r2SCAN+rVV10 with HSE06 band edges run on KF(100) [Fm-3m] on a CdP2(100) [Pna21] substrate finished: valence-band edge of KF above that of CdP2 = -4.28 eV, conduction-band edge of KF above that of CdP2 = 2.00 eV
r2SCAN+rVV10 with HSE06 band edges run on PbZrO3(001) [Pbam] on a Ge(100) [Fd-3m] substrate, coincidence cell 2 finished: valence-band edge of PbZrO3 above that of Ge = -2.58 eV, conduction-band edge of PbZrO3 above that of Ge = 0.284 eV
r2SCAN+rVV10 with HSE06 band edges run on La2TiO5(001) [Pnma] on a ScPtSb(110) [F-43m] substrate finished: valence-band edge of La2TiO5 above that of ScPtSb = -4.02 eV, conduction-band edge of La2TiO5 above that of ScPtSb = 0.302 eV
r2SCAN+rVV10 with HSE06 band edges run on Ge(100) [Fd-3m] on a BaAgP(10-10) [P63/mmc] substrate finished: valence-band edge of Ge above that of BaAgP = 0.114 eV, conduction-band edge of Ge above that of BaAgP = 0.0503 eV
r2SCAN+rVV10 with HSE06 band edges run on NiSi3P4(100) [I-42m] on a TaON(100) [P21/c] substrate finished: valence-band edge of NiSi3P4 above that of TaON = 1.73 eV, conduction-band edge of NiSi3P4 above that of TaON = -0.436 eV
r2SCAN+rVV10 with HSE06 band edges run on VFeSb(110) [F-43m] on an InP(110) [F-43m] substrate finished: valence-band edge of VFeSb above that of InP = 0.631 eV, conduction-band edge of VFeSb above that of InP = 0.694 eV
r2SCAN+rVV10 with HSE06 band edges run on SrGd2O4(001) [Pnma] on a Sr2TiO4(110) [I4/mmm] substrate (remark: 4f levels left out) finished: valence-band edge of SrGd2O4 above that of Sr2TiO4 = 0.191 eV, conduction-band edge of SrGd2O4 above that of Sr2TiO4 = 1.74 eV
r2SCAN+rVV10 with HSE06 band edges run on C2/m MnPS3(001) on Pna21 MgSiN2(120) finished: valence-band edge of MnPS3 above that of MgSiN2 = 0.603 eV, conduction-band edge of MnPS3 above that of MgSiN2 = -2.00 eV
r2SCAN+rVV10 with HSE06 band edges run on ZrO2(110) [Fm-3m] on a Mg3P2O8(011) [P21/c] substrate finished: valence-band edge of ZrO2 above that of Mg3P2O8 = 1.14 eV, conduction-band edge of ZrO2 above that of Mg3P2O8 = -1.11 eV
r2SCAN+rVV10 with HSE06 band edges run on RbLuSe2(0001) [R-3m] on a Mg3BN3(10-10) [P63/mmc] substrate finished: valence-band edge of RbLuSe2 above that of Mg3BN3 = 2.33 eV, conduction-band edge of RbLuSe2 above that of Mg3BN3 = 2.41 eV
r2SCAN+rVV10 with HSE06 band edges run on HfSiO4(110) [I41/amd] on a Ca2Si(100) [Pnma] substrate finished: valence-band edge of HfSiO4 above that of Ca2Si = -5.72 eV, conduction-band edge of HfSiO4 above that of Ca2Si = 0.896 eV
r2SCAN+rVV10 with HSE06 band edges run on MoS2(0001) [P63/mmc] on a RbSmSe2(0001) [R-3m] substrate (remark: 4f levels left out) finished: valence-band edge of MoS2 above that of RbSmSe2 = -0.988 eV, conduction-band edge of MoS2 above that of RbSmSe2 = -2.05 eV